Computed values

Nd2TiO5 [Pnma] by r2SCAN meta-GGA => C44 80.9 GPa, C55 55.9 GPa, C66 68.6 GPa
Ca₃Pd₃Al₈ [C2/m, monoclinic] by r2SCAN meta-GGA => C11 150 GPa, C12 39.0 GPa, C13 46.2 GPa, C22 167 GPa, C23 60.4 GPa, C33 152 GPa
K3PS4 [Pnma] by r2SCAN+rVV10 => C44 11.6 GPa, C55 11.2 GPa, C66 15.5 GPa
Mn₂SiF₈ [C2/m, monoclinic] by r2SCAN+U => C11 204 GPa, C12 39.0 GPa, C13 78.4 GPa, C22 163 GPa, C23 45.5 GPa, C33 162 GPa
FeC₂O₄·2H₂O [C2/c, monoclinic] by r2SCAN+U+rVV10 => C11 21.1 GPa, C12 11.2 GPa, C13 14.3 GPa, C22 184 GPa, C23 31.8 GPa, C33 103 GPa
ZrTi₂Ni₂Pd₂As₄ [Pm, monoclinic] by r2SCAN meta-GGA => C46 3.2 GPa
BaFe(SeO₄)₂ [P1̄, triclinic] by r2SCAN+U => C45 1.7 GPa, C46 1.1 GPa, C56 9.9 GPa
ordered Hf₀.₅Ti₀.₅O₂ [I4₁md, tetragonal] by r2SCAN meta-GGA => C11 453 GPa, C12 27.2 GPa, C13 155 GPa, C33 505 GPa, C44 113 GPa, C66 39.9 GPa
Sr₂EuMoO₆ [P2₁/c, monoclinic] by r2SCAN meta-GGA => C46 7.3 GPa
Rb₂Pb₄O₇ [P1̄, triclinic] by r2SCAN meta-GGA => C44 7.3 GPa, C55 26.9 GPa, C66 17.9 GPa, C14 0.3 GPa, C15 0.2 GPa, C16 0.1 GPa
Rh₆Ir₂Pt [C2/m, monoclinic] by r2SCAN meta-GGA => C11 526 GPa, C12 216 GPa, C13 168 GPa, C22 482 GPa, C23 214 GPa, C33 516 GPa
YMg₃Al₈ [P3m1, trigonal] by r2SCAN meta-GGA => C11 116 GPa, C12 50.8 GPa, C13 50.6 GPa, C33 121 GPa, C44 34.8 GPa, C14 4.2 GPa
SrCa4Rh [Immm] by r2SCAN meta-GGA (remark: elastically unstable) => C44 -8.1 GPa, C55 12.3 GPa, C66 1.4 GPa
Ag₄SiTe₅ [I4, tetragonal] by r2SCAN+rVV10 => C16 -14.4 GPa
LaSbO [C2/m, monoclinic] by r2SCAN meta-GGA (remark: elastically unstable) => C11 139 GPa, C12 16.0 GPa, C13 41.3 GPa, C22 139 GPa, C23 39.1 GPa, C33 122 GPa
ordered Zr₀.₅Ti₀.₅Sb [P2₁, monoclinic] by r2SCAN meta-GGA => C46 0.4 GPa
La₂FeNiSi₄ [Amm2, orthorhombic] by r2SCAN meta-GGA => C11 191 GPa, C12 63.4 GPa, C13 72.2 GPa, C22 178 GPa, C23 66.8 GPa, C33 166 GPa
MnHfV2O6 [P1] by r2SCAN+U => C24 -2.5 GPa, C25 2.3 GPa, C26 -2.1 GPa, C34 -6.1 GPa, C35 1.2 GPa, C36 -1.1 GPa
Rb₂Mo₃O₉(SeO₃) [P6₃, hexagonal] by r2SCAN meta-GGA => C11 122 GPa, C12 54.0 GPa, C13 21.1 GPa, C33 41.6 GPa, C44 9.3 GPa
Sr₂In₃Bi₃ [Pmmm, orthorhombic] by r2SCAN+rVV10 => C11 64.6 GPa, C12 33.2 GPa, C13 30.6 GPa, C22 54.8 GPa, C23 30.9 GPa, C33 57.3 GPa
MnTi₅Se₁₀ [P1̄, triclinic] by r2SCAN meta-GGA => C44 31.1 GPa, C55 40.8 GPa, C66 29.2 GPa, C14 2.4 GPa, C15 -1.8 GPa, C16 3.2 GPa
CaZn₂(AsO₄)₂ [P1̄, triclinic] by r2SCAN meta-GGA => C11 108 GPa, C12 48.5 GPa, C13 36.4 GPa, C22 88.9 GPa, C23 43.6 GPa, C33 97.9 GPa
La₆Bi₃SbSe₂ [C2/m, monoclinic] by r2SCAN+rVV10 => C44 50.9 GPa, C55 50.9 GPa, C66 35.1 GPa, C15 -21.0 GPa, C25 20.7 GPa, C35 0.2 GPa
Sr2Zn4GeSi3 [P-4m2] by r2SCAN meta-GGA => C11 115 GPa, C12 55.9 GPa, C13 36.1 GPa, C33 148 GPa, C44 35.9 GPa, C66 40.3 GPa